Calculated properties

Crystal  Symmetry  System  Method  Result  measured
BaZnOS  Cmcm  -  r2SCAN+rVV10  bulk modulus 71 GPa  -
Tl3SiTe3  P-1  -  r2SCAN+rVV10  ρ 7.29 g/cm^3; decomposition energy (negative if stable) -28 meV atom⁻¹; atomisation energy per atom 3.08 eV atom⁻¹  density 7.37 g/cm³ (triclinic, X-ray density from lattice parameters)
alpha-AlTi3C2  -  temperature: 300, doping: 20  scattering in proportion to the density of states in r2SCAN  n-type Seebeck coefficient S (n = 10²⁰ cm⁻³, T = 300 K, scattering rate ∝ DOS) 7 μV/K; thermopower at p = 10²⁰ cm⁻³ and T = 300 K with a scattering rate proportional to the density of states 9 μV/K  -
In2Bi3Se7I  Pnma  -  r2SCAN+rVV10  volume 29 A^3/atom  -
Nd2ThSi4  Immm  -  r2SCAN  ρ 6.68 g/cm^3; decomposition energy (negative if stable) -8 meV atom⁻¹; total density of states (TDOS) at E_F 0.42 per eV per atom  -
Mn2VB4  Immm  -  r2SCAN+DMFT at 600 K with a fixed double counting, paramagnetic  band gap of the paramagnetic state from DMFT 0.0 eV; largest DMFT instantaneous on-site magnetic moment (z component) 2.25 μ_B; DMFT local moment m_loc on long timescales 1.32 μ_B  -
SnPb3Te4  R-3m  -  r2SCAN+rVV10  volume 34 A^3/atom  -
IrLu2Ge2  C2/m  -  r2SCAN  E_form -1.0 eV atom⁻¹  -
rhombohedral YOF  R-3m  -  diffusion Monte Carlo on cohesion (with LDA's fixed nodes)  DMC atomization energy per atom 6.906 eV atom⁻¹  -
beta-Ga2Se3  Cc  light: 405, lifetime: 1, gap: G0W0, bands: semilocal  G0W0 from r2SCAN, with r2SCAN's spin-orbit correction  theoretical cell absorber E_g 2.39 eV  band gap 2.04 eV (β, 77 K, indirect, electroabsorption)
Cr5Ga  Cmmm  -  r2SCAN  magnetic moment 0.5 μ_B/atom  -
chalcopyrite SnMgAs2(110) slab  I-42d  -  r2SCAN  ionisation energy 5.4 eV  -